Calculated properties

InTaSe4 (space group P-6m2), at 0.5 GPa / DFT (LDA) / DOS within ~0.2 eV of E_F 0.789 states/eV per atom
Ga2Al2N3P (space group Cm, #8), +1.2% uniaxial strain along [010] / DFT-PBE / DOS within ~0.2 eV of E_F 0.018 states/eV per atom / ΔE vs. the undeformed cell 1.155 meV per atom / σ (uniaxial, tension positive) 2.426 GPa
FeCoNi (space group P3m1) / DFT (r2SCAN) / DOS within ~0.2 eV of E_F 0.972 states/eV per atom / average v_F 2.998 10⁵ m/s / spin polarization near E_F -72.75 % / largest local spin magnetic moment μ_spin 2.766 Bohr magnetons
CrSe2 (chromium diselenide), 2D form, +4% uniaxial strain in its plane, at right angles to a shortest lattice vector, other dimensions held / LDA (VWN) / DOS within ~0.2 eV of E_F 0.836 states/eV per atom / spin polarization near E_F 87.41 % / largest local spin magnetic moment μ_spin 2.337 Bohr magnetons
Mn2Te3 (space group R-3c, #167), -0.8% biaxial strain in the (0001) plane / DFT-PBEsol / DOS within ~0.2 eV of E_F 0.740 states/eV per atom / largest local spin magnetic moment μ_spin 2.704 Bohr magnetons / ΔE vs. the undeformed cell 0.663 meV per atom / half-trace of the in-plane stress tensor (compression negative) -0.615 GPa
Pb2ZrRuO6 (space group Pmm2, #25) / DFT (r2SCAN) / DOS within ~0.2 eV of E_F 0.195 states/eV per atom / spin polarization near E_F -88.70 % / largest local spin magnetic moment μ_spin 1.440 Bohr magnetons
ZnAl (space group Cm, #8), +1% biaxial strain in the (001) plane, other dimensions held / DFT-PBE / DOS within ~0.2 eV of E_F 0.322 states/eV per atom / ΔE vs. the undeformed cell 1.562 meV per atom / half-trace of the in-plane stress tensor (compression negative) 1.701 GPa
TaTe2 (tantalum(IV) telluride), 2D form / revPBE / DOS within ~0.2 eV of E_F 0.737 states/eV per atom / average in-plane Young's modulus of the sheet 51.91 N/m
Y2MnCoO6 (space group P-6m2, #187), -1% biaxial strain in the (11-20) plane / DFT (r2SCAN) (remark: not the ground state; doubtful: the cells may differ in a second way, such as a distortion that only some of them made, so their differences needn't come from the stated change) / DOS within ~0.2 eV of E_F 0.115 states/eV per atom / spin polarization near E_F 25.98 % / largest local spin magnetic moment μ_spin 3.183 Bohr magnetons
CaCu5-type lanthanum pentanickel (space group P6/mmm, #191), at 4 GPa / DFT (LDA) / DOS within ~0.2 eV of E_F 1.160 states/eV per atom / largest local spin magnetic moment μ_spin 0.000 Bohr magnetons
PtS (platinum monosulfide) (space group P6_3/mmc, #194) / TPSS / DOS within ~0.2 eV of E_F 0.543 states/eV per atom
LiAg (space group Pm-3m), on the lattice of ScAg / PW91 / DOS within ~0.2 eV of E_F 0.307 states/eV per atom / average v_F 8.972 10⁵ m/s
GeSiCSn (space group Cm, #8), +1.5% biaxial strain in the (100) plane, other dimensions held / DFT-PBE / DOS within ~0.2 eV of E_F 0.308 states/eV per atom / ΔE vs. the undeformed cell 3.596 meV per atom / half-trace of the in-plane stress tensor (compression negative) 2.022 GPa
CuGaSe2 (copper gallium selenide) (space group P4/mmm, #123) / DFT (r2SCAN) / DOS within ~0.2 eV of E_F 0.384 states/eV per atom / average v_F 7.556 10⁵ m/s
Nb6RhPt (space group P4/mmm) / DFT-PBE / DOS within ~0.2 eV of E_F 0.976 states/eV per atom
WZrSe4 (space group P3m1), on the lattice of WPtSe4 / GFN1-xTB (tight binding) / DOS within ~0.2 eV of E_F 0.506 states/eV per atom
Ni2AlAs (space group Pmn2_1, #31) / DFT (LDA) / DOS within ~0.2 eV of E_F 0.284 states/eV per atom
CoCuIn (space group P3m1, #156) / RPBE / DOS within ~0.2 eV of E_F 0.925 states/eV per atom / average v_F 2.880 10⁵ m/s / spin polarization near E_F -55.61 % / largest local spin magnetic moment μ_spin 1.250 Bohr magnetons
GaBNAs (space group P3m1, #156), at 1 GPa / rev-vdW-DF2 / DOS within ~0.2 eV of E_F 0.214 states/eV per atom
SnGePb6 (space group P-42m, #111), at 6 GPa / DFT-PBEsol / DOS within ~0.2 eV of E_F 0.182 states/eV per atom
PdCu2AuSn2 (space group I4mm, #107) / LAK / DOS within ~0.2 eV of E_F 0.305 states/eV per atom
MnPSe3 (manganese selenophosphate), 2D form / rSCAN (remark: not the ground state) / DOS within ~0.2 eV of E_F 0.124 states/eV per atom / spin polarization near E_F 20.48 % / largest local spin magnetic moment μ_spin 4.215 Bohr magnetons
In3NAs2 (space group P3m1, #156) / LAK / DOS within ~0.2 eV of E_F 0.092 states/eV per atom
RuCoNiAl6 (space group P3m1, #156), on the lattice of RuCoNiSi6 / DFT (r2SCAN) / DOS within ~0.2 eV of E_F 0.426 states/eV per atom